Calculated properties

With DFT-r2SCAN, we obtain for Ti2Pt2NiCuZn2 (P-4m2) a ΔEf of -0.59 eV/atom.
Calculations on Lu2Pd2Ge (Immm) with DFT-HSE06 yield a theoretical energy gap of 0.00 eV.
Calculations on half-Heusler ScRhTe with rev-vdW-DF2 yield a volume of 21.1 Å³/atom.
With DFT-r2SCAN, we obtain for NaGaGeS4 (I-4) a volume of 24.2 Å³/atom.
Calculations on CdHg3ZnSe5 (cadmium mercury zinc selenide) (R3m) with DFT-r2SCAN yield a D_calc of 6.965 g cm⁻³, a mean NN distance of 2.603 Å, a cell length a of 4.286 Å, a lattice parameter c of 52.80 Å and a mean distance d_avg of the 4 nearest atoms from the Se site of 2.632 Å.
With PET-OMat-S (machine-learned potential), we obtain for CdAl4As4S (R3m) a volume of 24.0 Å³/atom.
Calculations on ordered ZrSe0.75S0.25 (I4mm) with DFT-r2SCAN yield a ΔEf of -1.46 eV/atom.
With DFT-PBEsol, we obtain for CsRbGaInO4 (P2/m) a theoretical Eg (direct) of 2.248 eV.
Calculations on BaEuIr2Ge6 (Amm2) with DFT-HSE06 yield a theoretical energy gap of 0.00 eV.
Calculations on ordered GaP0.625Sb0.375 (Pm) with ωB97X yield a theoretical energy gap of 4.70 eV.
Calculations on V6B3C (Amm2) (on the lattice of Mo6B3C) with DFT-HSE06 yield a theoretical energy gap of 0.00 eV.
Calculations on Na2AgAuSe2 (P-6m2) with DFT-PBEsol yield a mean density of states in a window of roughly ±0.2 eV centred on EF of 0.039 states/eV per atom, a single-crystal elastic constant C11 of 92.09 GPa, a single-crystal elastic constant C12 of 92.88 GPa, a single-crystal elastic constant C13 of 16.44 GPa, a single-crystal elastic constant C33 of 28.08 GPa and a single-crystal elastic constant C44 of 9.22 GPa.